Within HSE06+D3(BJ), orthorhombic P3Cl (space group No. 36) (remark: doubtful) is found to have a ΔE_f of 0.14 eV atom⁻¹. Within hybrid DFT (HSE06), cubic ScRh3C (space group No. 221) (remark: doubtful: it includes the strain energy of another functional's geometry) is found to have a ΔE_f of -0.73 eV atom⁻¹.